DFT results

Task: estimate the r²SCAN with HSE06 band edges result for a vacant copper site in CuInW2O8 in C2/c, #15 (Δμ at the growth limit of lowest defect ΔHf).
Answer: E_form (EF at midgap) -0.29 eV

Task: estimate the r²SCAN+rVV10 result for the (001) surface plane of La5Si2P2 in Cmce, #64 (2 La termination above Si).
Answer: azimuthally averaged tensile surface stress 0.7 N/m

Task: estimate the r²SCAN result for the (100) surface of Bi2NiO6 in P42/mnm (ending in 3 O over Bi2Ni).
Answer: vacuum work function 6.76 eV

Q: What does r²SCAN give for the (101) surface plane of SrCu2(SeO3)2Cl2 in P21, #4 (Cl termination above CuCl, SeO and SrO)?
A: The Δz of surface Cl (positive away from the slab center) is -0.05 Å.

Task: estimate the HSE06 result for substitutional samarium on the strontium site in SrTiO3 in P4mm, #99 (remark: By its imaginary polar vibration the perfect crystal would distort at 0 K, and these numbers are for the undistorted form; 4f levels left out).
Answer: (+/0) CTL above the VBM 3.36 eV and (+/0) CTL below the CBM 0.00 eV

Task: estimate the r²SCAN+rVV10 result for the (201) surface plane of Ag3VSe2S2 in Cmm2, #35 (V termination above 2 S, from the bulk band edges).
Answer: IP 4.94 eV

Task: estimate the HSE06 result for substitutional magnesium on the silicon site complexed with substitutional magnesium on the silicon site in beta-Si3N4.
Answer: net spin magnetic moment ms at defect charge -2 0 Bohr magnetons and net spin magnetic moment ms at defect charge -3 1 Bohr magnetons

Task: estimate the r²SCAN with HSE06 band edges result for interstitial hydrogen in Mg6SnO8 in Fm-3m, #225 (remark: further charges may be stable; The perfect crystal gains by a distortion that a defect or a carrier set off in another calculation, so it is probably unstable at 0 K, and these numbers are for the undistorted form).
Answer: unpaired-spin count for q = +1 0.00 and unpaired-spin count for q = 0 1

Q: What does r²SCAN give for a neutral vacant oxygen site in KLiWO4·H2O in Pbca, #61 (Wyckoff 8c, x = 0.14, y = 0.61, z = 0.45, oxygen-rich)?
A: The formation energy of the unrelaxed defect is 6.51 eV and the Δμ_tot is 0.0 Bohr magnetons.

Task: estimate the r²SCAN result for the (001) surface plane of CoSi2 in Cmce, #64 (half a plane of Si termination above Si).
Answer: azimuthally averaged tensile surface stress -0.1 N/m

Q: What does r²SCAN with HSE06 band edges give for the bismuth self-interstitial in BiScO4 in Cmmm, #65?
A: The (2+/+) CTL below the CBM is 0.05 eV, the (+/0) CTL above the VBM is 1.74 eV and the (+/0) CTL below the CBM is 0.01 eV.

Q: What does r²SCAN give for the (110) surface plane of Na5WO4N in Cmc21, #36 (half a plane of Na termination above N, O, half a plane of Na and NaWO)?
A: The occupied surface-state energy referenced to the valence band top is 0.33 eV, the unoccupied surface-state position below the conduction band edge is 0.66 eV and the azimuthally averaged tensile surface stress is 0.1 N/m.